mBJ run on α-Zn3V2O8 (remark: doubtful) finished: average electron effective mass = 4.26 mₑ
r²SCAN run on CoPtB (Ima2, #46) (remark: doubtful: it includes the strain energy of another functional's geometry) finished: formation energy per atom = -0.03 eV/atom